{"compound": "tetragonal RbFeF4 (rubidium tetrafluoroferrate(III))", "space_group": "P4/mbm", "method": "r²SCAN + spin-orbit coupling", "Fe orbital magnetic moment (spin quantization axis along c) [Bohr magnetons]": 0.011, "Fe orbital moment for magnetization along the a axis [Bohr magnetons]": 0.012}
{"compound": "monoclinic Y-Au-Al compound Y2AuAl3", "space_group": "Cm", "method": "DFT-r2SCAN", "Vzz at the Au nucleus [×10²¹ V/m²]": 12.7, "EFG asymmetry parameter η at the Au site": 0.84, "magnitude of the Au quadrupole coupling constant [MHz]": 168, "highest-frequency Au NQR line [MHz]": 93.2}
{"compound": "rhombohedral Nb-V-Pt compound Nb3V3Pt2", "space_group": "R32", "method": "DFT-r2SCAN", "Vzz at the Pt nucleus [×10²¹ V/m²]": 0.39, "EFG asymmetry parameter η at the Pt site": 0.79}
{"compound": "monoclinic Cs2UMo3O12 (cesium uranium molybdenum oxide)", "space_group": "P2/c", "method": "r²SCAN+U", "local magnetic moment on U [Bohr magnetons]": 0.14}
{"compound": "MnIn2Se2S2", "space_group": "C2", "method": "r²SCAN+rVV10", "vibrational free energy at 200 K [meV/atom]": 3}
{"compound": "hexagonal Ba-Rh-Zn compound Ba2RhZn", "space_group": "P63/mmc", "method": "r²SCAN+rVV10", "Vzz at the Ba nucleus [×10²¹ V/m²]": -3.66, "magnitude of the Ba quadrupole coupling constant [MHz]": 20.9, "highest-frequency Ba NQR line [MHz]": 10.5, "Vzz at the Rh nucleus [×10²¹ V/m²]": 5.87}
{"compound": "Na4HgP2", "space_group": "R-3m", "system": "Hg vacancy", "method": "DFT-HSE06", "(2+/+) defect level above the top of the valence band [eV]": 0.00, "(2+/+) defect level below the bottom of the conduction band [eV]": 1.58, "(+/0) defect level above the top of the valence band [eV]": 0.73, "(+/0) defect level below the bottom of the conduction band [eV]": 0.86, "(0/-) defect level above the top of the valence band [eV]": 1.46, "(0/-) defect level below the bottom of the conduction band [eV]": 0.13}
{"compound": "CdC2H3PO3·H2O", "space_group": "Pmn21", "system": "electrons", "method": "HSE06 + spin-orbit coupling", "maximum power factor divided by relaxation time at 300 K with a Seebeck coefficient magnitude of at least 100 μV/K [×10¹⁰ W/(m K² s)]": 6.9}
{"compound": "GaN/In0.3125Al0.6875N interface, coherently strained to (10−10)-oriented GaN", "method": "HSE06 + spin-orbit coupling", "remark": "the electron barrier from the first layer into the second missed its lab check", "calculated band gap of the second layer [eV]": 3.229}
{"compound": "stannite Cu2HgGeS4", "space_group": "I-42m", "system": "neutral Ge vacancy, in the germanium-rich limit", "method": "DFT-r2SCAN", "remark": "ends as Cu on Ge's site beside a vacancy of Cu", "formation enthalpy [eV]": 2.02}
{"compound": "CaAgO2", "space_group": "Cmme", "method": "DFT-r2SCAN", "hyperbolic spectral bandwidth Δ(ħω) [eV]": 0.97}
{"compound": "half-Heusler FeTiTe", "system": "electrons", "method": "HSE06 + spin-orbit coupling", "(S²σ/τ)_max at T = 300 K [×10¹⁰ W/(m K² s)]": 44, "(S²σ/τ)_max at T = 600 K [×10¹⁰ W/(m K² s)]": 73, "(S²σ/τ)_max at T = 900 K [×10¹⁰ W/(m K² s)]": 88}
{"compound": "PtCuAgAu", "space_group": "P4mm", "system": "197Au Mössbauer spectrum", "method": "DFT-r2SCAN", "Au Mössbauer ΔEQ [mm/s]": 0.72, "Vzz at the Au nucleus [×10²¹ V/m²]": 6.81, "EFG asymmetry parameter η at the Au site": 0.00}
{"compound": "BaLa2ZnO5", "space_group": "I4/mcm", "system": "Ba on La's site, in the growth that favours it most", "method": "r²SCAN with HSE06 band edges", "remark": "further charges may be stable", "formation energy with the Fermi level at midgap [eV]": -0.49}
{"compound": "LiPr2(CN2)2F3", "space_group": "C2/c", "system": "at 300 K", "method": "DFT-r2SCAN", "4ph percentage of the scattering rate of heat-carrying modes": 16}
{"compound": "anatase titania", "system": "Ti-site Hf, growth conditions most conducive to defect formation", "method": "r²SCAN with HSE06 band edges", "remark": "further charges may be stable", "formation energy with the Fermi level at midgap [eV]": 0.42}